crystal & space group & case & functional & remark & result \\
\hline
MgGeTi2O6 & No. 146 & - & LDA & - & bulk modulus 165 GPa \\
θ-Al$_{2}$O$_{3}$ & - & neutral interstitial Li atom (Li$_\text{i}$), 30-atom simulation cell, Al-rich chemical potentials & WC & doubtful: it includes the strain energy of another functional's geometry & defect formation energy 2.8 eV \\
PbSiGe2 & R3m & (11-20) surface, 8.5 Å film & PBE & - & work function 4.5 eV \\
CSi3 & R3m & - & Tersoff (force field) & - & volume 14 Å³ per atom \\